DFT results

neutral Pd atom interacting with a neutral Au atom in vacuum, lowest state found, classical two-body scattering using the repulsive portion of V(R), COM collision energy by scalar-relativistic r2SCAN (remark: not checked against measurements) => elastic momentum-transfer cross section Q_m at 100 eV 5.43 Å², elastic momentum-transfer cross section Q_m at 300 eV 3.57 Å², elastic momentum-transfer cross section Q_m at 1000 eV 2.08 Å², elastic momentum-transfer cross section Q_m at 3000 eV 1.18 Å²
a (100) superlattice of rutile TiO2 and GeO2, 7 and 1 cation planes in turn, stress-free, space group P2/m, the ideal rutile cell's axes by DFT (LDA) (remark: not checked against measurements) => lattice constant a 4.539 Å, unit cell parameter b 4.533 Å, c-axis lattice constant 2.909 Å, cell volume divided by the number of formula units 29.93 Å³, maximum lattice angle deviation from 90° 0.1 °